DFT results

1. γ′-Co3Nb: PBEsol density of states within about 0.2 eV of the Fermi level 0.970 states/eV per atom, mean Fermi velocity 2.659 10⁵ m/s, Drude plasma energy (mean over directions) 4.621 eV, resistivity times mean free path, ρλ (mean over directions) 8.902 10⁻¹⁶ Ω m²
2. GeSi6C in R3m: HSEsol density of states within about 0.2 eV of the Fermi level 0.022 states/eV per atom
3. Sr2TiNbO6 in I4/m, +2% uniaxial strain along [110]: vdW-DF2 density of states within about 0.2 eV of the Fermi level 0.232 states/eV per atom
4. trigonal N3ScTi2 in P-3m1, constrained to the ScHf2N3 lattice: HSE06 density of states within about 0.2 eV of the Fermi level 0.267 states/eV per atom
5. tetragonal CrNi3Zn2 in P4/mmm: rev-vdW-DF2 density of states within about 0.2 eV of the Fermi level 0.701 states/eV per atom
6. tetragonal Hg2NiRh in P4/mmm: WC density of states within about 0.2 eV of the Fermi level 0.333 states/eV per atom, mean Fermi velocity 5.472 10⁵ m/s
7. tetragonal AsLaRu2Si in I4mm, at a pressure of 6 GPa: r²SCAN+SOC density of states within about 0.2 eV of the Fermi level 0.410 states/eV per atom
8. hexagonal Cu2In3Sc in P6/mmm: LDA density of states within about 0.2 eV of the Fermi level 0.396 states/eV per atom
9. tetragonal LaSc4 in I4/mmm, uniaxial strain ε = +2.4% along [001]: LDA density of states within about 0.2 eV of the Fermi level 1.855 states/eV per atom
10. TiAgAl2 in P-6m2: PBEsol density of states within about 0.2 eV of the Fermi level 0.461 states/eV per atom, mean Fermi velocity 3.931 10⁵ m/s, shear modulus (Hill average) 64.68 GPa, Young's modulus (Hill average) 163.4 GPa, elastic constant C11 186.4 GPa, elastic constant C12 74.68 GPa
11. Ta2Co3Cu in R-3m, +2.25% shear strain between [0001] and [1-100]: r2SCAN density of states within about 0.2 eV of the Fermi level 0.902 states/eV per atom, energy relative to the unstrained cell 2.097 meV/atom, shear stress 2.399 GPa
12. tetragonal Ir2NbRh in P4/mmm: SG4 density of states within about 0.2 eV of the Fermi level 0.412 states/eV per atom, mean Fermi velocity 6.089 10⁵ m/s, Drude plasma energy (mean over directions) 5.595 eV, Drude plasma energy (in the basal plane) 5.713 eV, Drude plasma energy (along c) 5.350 eV, resistivity times mean free path, ρλ (mean over directions) 11.14 10⁻¹⁶ Ω m²
13. tetragonal LaRhSn3 in I4mm: WC density of states within about 0.2 eV of the Fermi level 0.375 states/eV per atom
14. Ta3In in Pm-3n: LDA density of states within about 0.2 eV of the Fermi level 1.511 states/eV per atom
15. orthorhombic Hf4ScTi in Amm2, -1.2% isotropic strain within the (100) plane: r2SCAN density of states within about 0.2 eV of the Fermi level 0.684 states/eV per atom, energy relative to the unstrained cell 3.885 meV/atom, mean in-plane stress, positive in tension -2.436 GPa
16. rock-salt InP, +0.5% isotropic strain within the (110) plane: SCAN density of states within about 0.2 eV of the Fermi level 0.511 states/eV per atom, mean Fermi velocity 7.208 10⁵ m/s
17. EuAg2Zn2 in I4/mmm, on the lattice of CaAg2Zn2: r2SCAN density of states within about 0.2 eV of the Fermi level 0.722 states/eV per atom, spin polarisation near the Fermi level 37.73 %, largest spin moment on one atom 6.905 μB
18. Ta3CuZn2 in P4/mmm: HSE06 density of states within about 0.2 eV of the Fermi level 0.431 states/eV per atom
19. orthorhombic ordered Zn2Ga0.5Al0.5 in Pmmm: r2SCAN density of states within about 0.2 eV of the Fermi level 0.263 states/eV per atom, Drude plasma energy (mean over directions) 10.32 eV, resistivity times mean free path, ρλ (mean over directions) 7.449 10⁻¹⁶ Ω m²
20. orthorhombic Pt5Ta in Cmmm, at a pressure of 4 GPa: PBEsol density of states within about 0.2 eV of the Fermi level 0.727 states/eV per atom
21. tetragonal CdHgSb4Sn2 in I-4: PBEsol density of states within about 0.2 eV of the Fermi level 0.045 states/eV per atom
22. NiAs-type IrSb: r2SCAN density of states within about 0.2 eV of the Fermi level 0.451 states/eV per atom, mean Fermi velocity 7.808 10⁵ m/s
23. cubic SiV6W in Pm-3: r2SCAN density of states within about 0.2 eV of the Fermi level 0.746 states/eV per atom
24. HfZrCu2 in P4mm: WC density of states within about 0.2 eV of the Fermi level 0.565 states/eV per atom, mean Fermi velocity 4.755 10⁵ m/s
25. tetragonal B2Ru2Tb in I4/mmm, uniaxial strain ε = -0.5% along [110]: r2SCAN density of states within about 0.2 eV of the Fermi level 1.229 states/eV per atom, spin polarisation near the Fermi level -64.34 %, largest spin moment on one atom 5.987 μB
26. orthorhombic CoITe in Pmmn, at a pressure of 1 GPa: LDA density of states within about 0.2 eV of the Fermi level 0.541 states/eV per atom
27. hexagonal CuSnZr in P63mc, (0001) plane strained biaxially by +1.5%, remaining dimensions unchanged: HSE06 density of states within about 0.2 eV of the Fermi level 0.373 states/eV per atom, energy relative to the unstrained cell 7.411 meV/atom, mean in-plane stress, positive in tension 4.115 GPa
28. orthorhombic AlMo3Nb3Pt in Pmm2: PBEsol density of states within about 0.2 eV of the Fermi level 1.099 states/eV per atom, shear modulus (Hill average) 94.09 GPa, Young's modulus (Hill average) 248.1 GPa, Poisson's ratio (Hill average) 0.319, longitudinal speed of sound in a polycrystal 5.869 km/s, transverse speed of sound in a polycrystal 3.028 km/s
29. hexagonal CoMoN2 in P63mc: WC density of states within about 0.2 eV of the Fermi level 0.924 states/eV per atom, spin polarisation near the Fermi level -48.15 %, largest spin moment on one atom 1.988 μB
30. AuAg4 in I4/m: PBEsol density of states within about 0.2 eV of the Fermi level 0.261 states/eV per atom, shear modulus (Hill average) 36.02 GPa, Young's modulus (Hill average) 98.90 GPa, elastic constant C11 170.3 GPa, elastic constant C12 104.8 GPa, elastic constant C13 115.0 GPa
31. TaPt in P4/nmm, +1.5% biaxial strain in the (100) plane: PBEsol density of states within about 0.2 eV of the Fermi level 0.461 states/eV per atom, mean Fermi velocity 5.669 10⁵ m/s, energy relative to the unstrained cell 5.276 meV/atom, mean in-plane stress, positive in tension 3.299 GPa
32. monoclinic GaIn3Se2Y4 in Pm: HSE06 density of states within about 0.2 eV of the Fermi level 0.194 states/eV per atom